Simulation summary

Calculations on Mo2V2S5Te3 (Cm) with r2SCAN+D3(BJ) yield a lattice constant a of 26.47 Å, a lattice constant b of 3.243 Å and a lattice constant c of 5.747 Å.

Calculations on a Hf-for-Zr substitution in Zr2Pd9Al (P4/mmm) (1 out of 4) with r2SCAN yield a lattice constant a of 3.966 Å, a lattice constant c of 11.80 Å, a mean distance from the doped site to its 12 nearest neighbours of 2.808 Å and a change in volume per atom of -0.209 %.

Calculations on an Ag-for-Mg substitution in MgCe2Cu2 (P4/mbm) (1 out of 6) with PBEsol yield a lattice constant a of 7.643 Å, a lattice constant c of 3.637 Å, a mean distance from the doped site to its 14 nearest neighbours of 3.305 Å and a change in volume per atom of -0.610 %.

Calculations on PtZn7 (Fm-3m) with r2SCAN yield a lattice constant a of 7.649 Å.

With PBEsol, we obtain for a Mn-for-Co substitution (3-fold site) in Co2AgAl4 (R3m) (1 out of 8) a lattice constant a of 2.779 Å, a lattice constant c of 43.94 Å, a mean distance from the doped site to its 3 nearest neighbours of 2.525 Å and a change in volume per atom of 0.506 %.

With r2SCAN, we obtain for a Ni-for-Pt substitution (4-fold site) in Sr2Pt3AgSn4 (P-4m2) (1 out of 12) a lattice constant a of 4.675 Å, a lattice constant c of 10.73 Å, a mean distance from the doped site to its 4 nearest neighbours of 2.627 Å and a change in volume per atom of -0.558 %.

Calculations on a Mg-for-Sc substitution in ScIn2AlN4 (Amm2) (1 out of 4) with r2SCAN yield a lattice constant a of 3.379 Å, a lattice constant b of 6.849 Å, a lattice constant c of 9.546 Å, a mean distance from the doped site to its 4 nearest neighbours of 2.069 Å and a change in volume per atom of -0.520 %.

Calculations on La2YNi2B2N3 (I4/mmm) with r2SCAN yield a lattice constant a of 3.680 Å and a lattice constant c of 19.73 Å.

With r2SCAN, we obtain for an Al-for-In substitution in Mg6RhIn2 (P31m) (1 out of 12) a lattice constant a of 8.107 Å, a lattice constant c of 3.252 Å, a mean distance from the doped site to its 11 nearest neighbours of 3.051 Å and a change in volume per atom of -0.629 %.

Calculations on InGa4P2As3 (I-4m2) with r2SCAN yield a lattice constant a of 4.003 Å and a lattice constant c of 28.45 Å.

With r2SCAN+rVV10, we obtain for WMoS2SeTe (P3m1) a lattice constant a of 3.285 Å and a lattice constant c of 26.23 Å.

With PBEsol, we obtain for Ni3Cu3Al2 (P3m1) a lattice constant a of 2.606 Å and a lattice constant c of 16.03 Å.

With r2SCAN, we obtain for Sc5Si2Te (Fmmm) a lattice constant a of 10.16 Å, a lattice constant b of 10.16 Å and a lattice constant c of 12.84 Å.

Calculations on a Sn-for-Al substitution in UFe8Al4 (C2/m) (1 out of 8) with PBEsol (remark: doubtful) yield a lattice constant a of 9.690 Å, a lattice constant b of 8.434 Å, a lattice constant c of 4.756 Å, a mean distance from the doped site to its 14 nearest neighbours of 2.784 Å and a change in volume per atom of 2.808 %.

With PBEsol, we obtain for MnRhTe (F-43m) a lattice constant a of 6.060 Å, a density of 8.518 g/cm³, a mean distance to the nearest neighbour of 2.624 Å and a shortest distance between two atoms of 2.624 Å.

Calculations on a Ga-for-Sn substitution in AgBiSnS4 (Imma) (1 out of 4) with r2SCAN yield a lattice constant a of 7.702 Å, a lattice constant b of 7.863 Å, a lattice constant c of 11.11 Å, a mean distance from the doped site to its 6 nearest neighbours of 2.517 Å and a change in volume per atom of -2.441 %.

With r2SCAN, we obtain for a Sb-for-Sn substitution in BaPtGaSn2 (I4mm) (doped with 5% antimony) a lattice constant a of 4.784 Å, a lattice constant c of 11.03 Å, a mean distance from the doped site to its 4 nearest neighbours of 2.858 Å and a change in volume per atom of 0.036 %.

With r2SCAN, we obtain for W substituting for Zn in wurtzite ZnSe (P63mc) (1 in 18) a lattice constant a of 4.002 Å, a lattice constant c of 6.631 Å, a mean distance from the doped site to its 4 nearest neighbours of 2.538 Å and a change in volume per atom of 1.049 %.

With r2SCAN, we obtain for MgTaRuIr (F-43m) a lattice constant a of 6.235 Å.

With r2SCAN, we obtain for P substituting for As in Cu3AsS2Se2 (C2) (1 in 4) a lattice constant a of 11.93 Å, a lattice constant b of 5.385 Å, a lattice constant c of 5.400 Å, a mean distance from the doped site to its 4 nearest neighbours of 2.197 Å and a change in volume per atom of -1.305 %.

Calculations on Hf4C3Sb (P63/mmc) with r2SCAN yield a lattice constant a of 3.344 Å and a lattice constant c of 24.54 Å.

With r2SCAN, we obtain for a Ba-for-Sr substitution in Sr3FeN3 (P63/m) (1 out of 12) a lattice constant a of 7.666 Å, a lattice constant c of 5.306 Å, a mean distance from the doped site to its 5 nearest neighbours of 2.802 Å and a change in volume per atom of 1.697 %.

With r2SCAN, we obtain for Pd substituting for Al in B2 RuAl (Pm-3m) (1 in 16) a lattice constant a of 2.989 Å, a mean distance from the doped site to its 8 nearest neighbours of 2.598 Å and a change in volume per atom of 0.650 %.

Calculations on a Li-for-Pb substitution (site 2 of 5) in Pb5Sn2Se2Te5 (Cm) (1 out of 15) with r2SCAN yield a lattice constant a of 7.739 Å, a lattice constant b of 4.502 Å, a lattice constant c of 25.88 Å, a mean distance from the doped site to its 6 nearest neighbours of 3.148 Å and a change in volume per atom of -1.491 %.

Calculations on HfW3Mo4N8 (Pm) with r2SCAN yield a lattice constant a of 5.033 Å, a lattice constant b of 2.873 Å and a lattice constant c of 11.39 Å.

Calculations on LiSr3Ru2O9 (P-3) with r2SCAN yield a lattice constant a of 5.517 Å and a lattice constant c of 6.777 Å.

With r2SCAN, we obtain for V4AuAsN2 (P-6m2) a lattice constant a of 3.021 Å, a lattice constant c of 12.08 Å, a density of 8.762 g/cm³, a mean distance to the nearest neighbour of 2.169 Å and a shortest distance between two atoms of 1.980 Å.

Calculations on VW (Pm-3m) with r2SCAN yield a lattice constant a of 3.066 Å.

Calculations on MoMnFeGa (F-43m) with PBEsol yield a lattice constant a of 5.792 Å, a density of 9.448 g/cm³, a mean distance to the nearest neighbour of 2.508 Å and a shortest distance between two atoms of 2.508 Å.

With PBEsol, we obtain for LiNi14Au5 (I4/m) a lattice constant a of 8.129 Å and a lattice constant c of 7.310 Å.

With PBEsol, we obtain for Fe3Ni5 (R3m) a lattice constant a of 2.464 Å and a lattice constant c of 48.74 Å.

Calculations on Pd2Au3Cu (C2/m) with r2SCAN yield a lattice constant a of 4.077 Å, a lattice constant b of 12.24 Å and a lattice constant c of 7.528 Å.